Simulation summary

1. Hf3Nb2Ga3 intermetallic (P63/mcm), (11-21) surface: r2SCAN work function Φ 4.20 eV
2. DyCoGa5 intermetallic (P4/mmm): r2SCAN compression modulus 98 GPa
3. bismuth vanadium oxide Bi5V2O12 (C2): r²SCAN+U volume 14.2 Å³/atom
4. BaAuO2 (C2/m): HSE06 calculated smallest direct band-gap energy Eg,dir 3.08 eV, ρ_calc 8.44 g/cm^3, energy above the convex hull of competing phases 45 meV per atom
5. fluorite thorium dioxide: r2SCAN shear modulus of elasticity 94 GPa, Young's modulus 244 GPa; vs measured: shear modulus = 100 GPa (fluorite), Young's modulus = 240 GPa (ceramic, 99.5% pure, not fully dense (9.25 g/cm3))
6. calcium silicon nitride (Cmce): HSE06 calculated E_gap 3.42 eV; vs measured: CaSiN2 (orthorhombic, Pbca): optical gap = 4.16 eV (approximate value, diffuse reflection spectrum)
7. (210)-oriented Heusler Co2MnSb surface (Fm-3m): r2SCAN work function Φ 4.12 eV
8. lithium vanadium antimonide Li3V2Sb4 (P63/mmc), u: 4.9, double counting: fixed, bands: pbesol, kelvin: 600: PBEsol+DMFT at 600 K with U = 4.9 eV and a fixed double counting, paramagnetic DMFT-calculated electronic gap of the paramagnet 0.0 eV, DMFT mass enhancement 1/Z 1.90, Sommerfeld parameter γ per f.u. in dynamical mean-field theory (DMFT) 24.3 mJ/(mol K²), maximum persistent local magnetic moment along one axis in the paramagnetic state (DMFT) 1.04 μB, largest unscreened (instantaneous) local moment along one axis within DMFT 2.198 μB
9. CaLaCrMoO6 (Pc): r²SCAN+U ρ_calc 5.87 g/cm^3, energy above the convex hull of competing phases 19 meV per atom
10. Li6AgCd2 (R-3m), (13-41) surface: r2SCAN work function Φ 3.09 eV
11. ThRhSb (F-43m): G0W0@HSE06 with spin-orbit coupling signed inversion gap at the G0W0 level (negative when bands are inverted) 1.66 eV, G₀W₀ margin of the topological class 1.66 eV
12. barium tin ruthenium oxide Ba3SnRuO7 (Cmcm): PBEsol+DMFT at 600 K, paramagnetic equal-time local moment from DMFT 2.065 μB, long-time μ_loc (DMFT) 1.72 μB, DMFT-calculated electronic gap of the paramagnet 0.6 eV